DFT results

## RbK2Cu3P2 [R-3m]
HSE06 hybrid DFT results
average volume per atom: 24.5 A^3/atom

## YGaSiGe [P4/mmm], 1 + 1 superlattice
r2SCAN meta-GGA results
enthalpy of formation: -0.36 eV/atom

## MnP-type ZrTe
PET-OMAD-S (machine-learned potential) results
enthalpy of formation: -0.95 eV/atom

## Sr2Ni2Cu2SiGe [P3m1], 2 + 2 superlattice
DFT (PBEsol) results
average volume per atom: 18.9 A^3/atom

## ordered LuTa$_{0.5}$Nb$_{0.5}$O$_{4}$ [P$\bar{1}$], superlattice period 2 + 2
DFT (PBEsol) results
static k value: 20.6

## Ba-Li-Ag-Ga compound BaLiAgGa [P2/m], superlattice period 1 + 1
SevenNet-l3i5 (machine-learned potential) results
bulk modulus B$_{0}$: 34 GPa

## rhombohedral RbCsKCu3P2 [R-3m], (2+2) SL
r2SCAN meta-GGA results
calculated band gap: 1.57 eV

## Ta3W3Au2 [R32], 1 + 1 superlattice
EAM (force field) results
Debye temperature (elastic): 282.6 K

## ZrScCu$_{2}$Si$_{2}$ (zirconium scandium copper silicide) [P2$_{1}$/m], superlattice period 1 + 1
vdW-DF-cx results
density of electronic states g(E) within roughly 0.4 eV on either side of the Fermi level: 0.468 states/eV per atom

## Zr-Tl-Cd compound ZrTl$_{3}$Cd$_{3}$ [R$\bar{3}$m], superlattice period 1 + 1
PET-MAD-S 1.6 (machine-learned potential) results
average volume per atom: 25.2 A^3/atom

## ordered Cr$_{2}$As$_{0.5}$P$_{0.5}$ [P4/mmm], superlattice period 1 + 1
HSE06 hybrid DFT results
remark: not the ground state
calculated band gap: 0.00 eV

## Be-Co-Al compound Be$_{4}$CoAl [F$\bar{4}$3m]
DFT (PBEsol) results
enthalpy of formation: -0.36 eV/atom

## Cr-Ga compound Cr$_{2}$Ga [I4/mmm]
r2SCAN meta-GGA results
remark: doubtful: the cells may be in different spin or electronic states, so their differences needn't come from the stated change
Young's modulus E in the Hill approximation: 284.0 GPa

## Hf-Cu compound HfCu [P4/nmm]
DFT (PBEsol) results
enthalpy of formation: -0.16 eV/atom

## ordered K$_{0.5}$Na$_{0.5}$InAs [P2$_{1}$/m], superlattice period 2 + 2
DFT-LDA results
remark: doubtful: the gap is so narrow that the bands may be inverted
harmonic mean of the directional hole effective masses: 0.775 m0

## BaGaBi [P3m1]
GLLB-SC results
calculated band gap: 0.50 eV

## HfZrCSi [Pm]
SevenNet-l3i5 (machine-learned potential) results
Voigt–Reuss–Hill shear modulus: 86.90 GPa
Young's modulus E in the Hill approximation: 219.6 GPa
highest Γ-point phonon frequency of the simulation cell: 547.1 cm⁻¹
Poisson's ratio from the Hill-averaged bulk and shear moduli: 0.264
polycrystalline P-wave velocity: 5.686 km/s
aggregate shear-wave velocity V$_{S}$: 3.221 km/s

## WHfS$_{4}$ (tungsten hafnium sulfide) [Cmm2]
r²SCAN+D3(BJ) results
mass density: 6.789 g/cc
mean nearest-neighbor separation: 2.441 Å
a-axis length: 3.310 Å
lattice constant b: 12.43 Å
cell parameter along the c axis: 5.831 Å
average distance d$_{avg}$ from Hf to the 6 nearest atoms: 2.522 Å

## LiAgP$_{2}$ (lithium silver phosphide) [Cc]
DFT (PBEsol) results
enthalpy of formation: -0.24 eV/atom

## Cu$_{3}$FeSe$_{2}$S$_{2}$ [Cmm2], superlattice period 1 + 1
SevenNet-l3i5 (machine-learned potential) results
enthalpy of formation: -0.26 eV/atom

## MgCu2SnSe2S2 [P222], 2 + 2 superlattice
r2SCAN meta-GGA results
enthalpy of formation: -0.67 eV/atom

## ordered Ta$_{0.5}$Nb$_{0.5}$PtSe$_{3}$Te [P3m1], superlattice period 1 + 1
optB88-vdW results
density of electronic states g(E) within roughly 0.4 eV on either side of the Fermi level: 0.358 states/eV per atom

## RuIrNi$_{4}$Al$_{2}$C [P4mm], superlattice period 1 + 1
DFT-LDA results
density of electronic states g(E) within roughly 0.4 eV on either side of the Fermi level: 0.675 states/eV per atom

## Eu$_{2}$HFCl$_{2}$ [P$\bar{4}$m2], superlattice period 1 + 1
r2SCAN meta-GGA results
total magnetic moment per atom: 2.33 μB per atom